Calculated properties

sublimation In2(C4H7O3)2(Me)4(s) → In2(C4H7O3)2(Me)4(g) (C4H7O3 has SMILES COC(=O)C(C)[O-]), molecular crystal, space group P1, 1 formula unit per primitive cell
functional: rev-vdW-DF2
remark: this method missed its lab check on differences between like compounds; probably too high, as the crystal has no thermal expansion or disorder; a very soft mode may overstate the entropy and pressure
molar sublimation entropy Δ_subS_m(298 K, 1 bar): 288 J/(mol K)

gas-phase dissociative electron attachment e⁻ + Se(NHMe)(NEtMe) → Se(NEtMe)⁻ + NHMe
functional: CCSD(T)//ωB97X-D3(BJ)
remark: not checked against measurements
thermodynamic energy threshold E$_{thr}$ at 0 K: 0.53 eV

substitutional Ti on Ni sites at the Σ11 (113)[1$\bar{1}$0] symmetric tilt grain boundary of fluorite-type NiSi$_{2}$, 1 solute atom per 0.72 nm²
functional: r2SCAN
remark: not checked against measurements; the cut leaves faces that lie above the crystal's plain ones
ΔW$_{sep}$ per solute atom (Rice-Wang), as-cleaved solute site, negative for embrittlement: -0.18 eV
ΔW$_{sep}$ (solute at its as-cleaved surface site): -0.04 J m⁻²
free-surface segregation energy from its most stable form, off the lattice sites beside an empty Ni site, in bulk NiSi2 (negative if bound) (solute left where the cleavage finds it): -1.14 eV

a shorted capacitor of polar (Pca21) Hf0.5Zr0.5O2 (001) between W(110) electrodes, 8 cation planes thick, ordered alloy, bcc W strained to fit the film, abrupt single-domain model, polarization counted from cubic fluorite, with Mo in place of the metal of the electrode's first plane at its top interface, polarized toward the top interface, planes counted from the interface that the polarization points away from
functional: r2SCAN+rVV10
remark: not checked against measurements
avg. cation Bader charge, cation plane no. 7: 2.66 e
avg. cation Bader charge, cation plane no. 8: 2.28 e

Si0.5Ge0.5(100)-(2×1), with one F on each dimer atom, etch step (*Ge)(*Si)SiF2 + H(g) → (*Ge)SiHF2 + *Si• (H• breaking the Si-Si back bond; once the site has reacted with 1 F2), at a site with one Si that starts bonded to F at 1.59, F at 1.59, Si at 2.34 and Ge at 2.38 Å, whose 2.34 Å bond breaks, 1.22 nm² cell
functional: r2SCAN+rVV10
remark: one random arrangement of the alloy
length of the newly formed Si–H bond in the product: 1.46 Å

amorphous indium-gallium oxide (2:1 In:Ga), In atom (bonded to 4 O and 1 H; to 5 O without the defect; 1.95 Å from the defect) at an O vacancy holding one H (charge +1; as H on metal; the missing O was bonded to 2 In and 1 Ga; nearest metals Ga at 2.0 Å, In at 2.1 Å, In at 2.2 Å, In at 3.4 Å and In at 3.6 Å)
functional: LAK on r2SCAN geometries
remark: such values missed their lab check, which had only other elements; a learned potential made the glass; includes a lasting rearrangement of the glass
¹¹⁵In C_Q: -134 MHz

4H-SiC (P63mc), Mg on Si's site next to Si on C's site, 4H polytype, charge +3, spin 1/2, on the quasi-cubic site of C and the quasi-cubic site of Si, about Cs symmetry, nucleus: C with 4 Si at 1.83 to 1.89 Å, 1.83 Å from the atom with the most spin, mean of 2 alike
functional: r2SCAN on HSE06 geometries
remark: in a test radical the isotropic part was over 25% off the all-electron value
¹³C isotropic hyperfine parameter a$_{iso}$: 18.1 MHz
dipolar ¹³C hyperfine coupling constant T (A∥ = a$_{iso}$ + 2T): 5.00 MHz

AlHCl at Al-terminated ZrAl$_{3}$(110) (D0₂₃ phase)
functional: r2SCAN+rVV10//rev-vdW-DF2
remark: the same calculation in rev-vdW-DF2 missed its lab check
energy of formation from Al(s) and HCl(g): -1.94 eV

wurtzite AlN containing 8.33 at.% yttrium relative to total cations, (0001) thin film, 0% epitaxial strain, one Al$_{44}$Y$_{4}$N$_{48}$ SQS supercell, lowest unconstrained path found for ferroelectric switching of 48 f.u.
functional: PBEsol
remark: not checked against measurements
ΔE$_{sw}$ (switching barrier): 73.8 meV per formula unit

interstitial H in amorphous In-Ga-Zn oxide (In:Ga:Zn = 3:2:1), 174-atom sample no. 5
functional: HISS + transition-state theory with r2SCAN prefactors
remark: a learned potential made the glass; the activation energy is too high, to judge by measurements
log10 of the Arrhenius prefactor of the diffusivity in cm²/s for charge +1 between 100 and 400 °C: -1.7

Ge(100)-(2×1), with one H on each dimer atom, Sn atom (in C6H18N3Sn; bonded to 3 N, and to Ge of the surface) of the adsorbed product of the step Ge-H* + Sn(NMe2)4 → Ge-Sn(NMe2)3* + HNMe2, coverage 0.78 per nm²
functional: PBEsol ΔSCF on r2SCAN+rVV10 geometries
remark: its lab check passed, but had no case like this; its calibration, in a metal, may not carry over; the product may have lower forms
E$_{B}$(Sn 3d5/2) (adsorbate-free surface E$_{vac}$ = 0, calibrated to one experimental line): 489.97 eV

amorphous indium-gallium oxide (1:1 In:Ga), Ga atom (bonded to 6 O; to 5 O without the defect; 3.95 Å from the defect) at interstitial H (charge -1; as H on metal; nearest metals In at 1.8 Å, In at 2.2 Å, In at 2.5 Å, Ga at 3.0 Å and Ga at 3.2 Å)
functional: LAK on r2SCAN geometries
remark: such values missed their lab check; a learned potential made the glass; usually not the lowest form at this charge
⁷¹Ga quadrupolar coupling constant C_Q: -24.1 MHz

MgO, Na replacing Mg, charge 0, spin 1/2, about Cs symmetry, nucleus: O with 6 Mg at 2.08 to 2.12 Å, 2.92 Å from the atom with the most spin
functional: r2SCAN on HSE06 geometries
remark: HSE06, which gave the structure, may spread the hole too far; its structure isn't quite that of the measured centre; in a test radical the isotropic part was over 25% off the all-electron value
¹⁷O A$_{iso}$: -2.26 MHz
¹⁷O anisotropic HFCC A$_{aniso}$ (A∥ = A$_{iso}$ + 2A_aniso): -4.20 MHz

the reaction RhCp(CO)2* → Rh(cyclo[CCHCHCHCH])(CO)2* + H* on Rh(111) precovered with 7.6 CO per nm², 1.57 nm² cell
functional: harmonic transition-state theory on r2SCAN+rVV10//rev-vdW-DF2
remark: the same calculation in rev-vdW-DF2 missed its lab check on clean surfaces' barriers; the slab's lower magnetic state isn't used; may be too fast, as any rise to the separated fragments isn't counted
log₁₀ of the forward rate constant k$_{f}$ (s⁻¹) at 200 °C: 1.0
log₁₀ of the forward rate constant k$_{f}$ (s⁻¹) at 300 °C: 3.0
log₁₀ of the forward rate constant k$_{f}$ (s⁻¹) at 400 °C: 4.5
log10 γ (reaction probability per gas-phase collision with the surface, no blocking by the layer, 300 °C): 0.0

ferroelectric orthorhombic HfO$_{2}$, W replacing Hf, charge -1, spin 3/2, about C1 symmetry, nucleus: W with 6 O at 2.07 to 2.23 Å, part of the defect and with the most spin
functional: DD-PBE0 on HSE06 geometries
remark: transition-metal guests' couplings missed their lab check; the electron may be partly the host's own; the orbital term is left out, and may be large; the isotropic part lacks core polarization
dipolar hyperfine constant T(¹⁸³W) (A∥ = A$_{iso}$ + 2T): -3.01 MHz

amorphous gallium-zinc oxide (2:1 Ga:Zn), metal with a share of the trapped electrons at an O vacancy holding one H (charge -1; with two electrons trapped on metals)
functional: r2SCAN
remark: such values missed their lab check; a learned potential made the glass; some sites may ionize in a larger cell; some sites include a lasting rearrangement of the glass
largest absolute ⁷¹Ga NQCC (C_Q) across 40 sites where that atom is Ga: 41.8 MHz
site-to-site variation (1σ) in the magnitude of the ⁷¹Ga nuclear quadrupole coupling constant C_Q among 40 gallium sites: 6.6 MHz
mean magnitude of the ⁷¹Ga quadrupole coupling constant C_Q over the 3 sites bonded to 2 O and 1 H: 32.5 MHz
average magnitude of ⁷¹Ga C_Q in GaO_3 environments (32 sites): 24.2 MHz
mean magnitude of the ⁷¹Ga quadrupole coupling constant C_Q over the 3 sites bonded to 3 O and 1 H: 21.6 MHz